Simulation summary

1. orthorhombic Ti₆NbAl₅ [Cmmm], (010)-plane biaxial strain: +2.4%: r2SCAN meta-GGA longest distance from Ti to its first shell of neighbours 3.441 Å, strain normal to the (010) plane -1.535 %
2. tetragonal HfRh₄Ag₂Si [P4/mmm]: DFT (PBEsol) density of states within about 0.2 eV of the Fermi level 0.590 states/eV per atom, shear modulus (Hill average) 51.20 GPa, Young's modulus (Hill average) 142.2 GPa, elastic constant C11 283.6 GPa, elastic constant C12 144.6 GPa, elastic constant C13 203.7 GPa